crystal; symmetry; theory; remark; calculated absorption onset relative to the band gap [eV]; optical absorption edge at 10 μm⁻¹ (direct transitions only) [eV]; α_dir(589 nm) [per μm]; photovoltaic efficiency limit of a 0.5 μm film from direct optical transitions [%]
InUBr6; R-3; r2SCAN+U shifted to the HSE06 gap; -; 0.11; 1.88; 42; 21.7
CaEu3Nb2O9; P-3m1; r2SCAN shifted to the HSE06 gap; -; 0.00; 2.12; 9.3; 28.3
NaBa2TcN4; Pmmn; r2SCAN shifted to the HSE06 gap; -; 0.10; 3.38; 0.00; 12.5
Tl3HoSb2Se6; C2/m; r2SCAN+rVV10 shifted to the HSE06 gap; 4f levels left out; 0.51; 1.88; 18; 19.6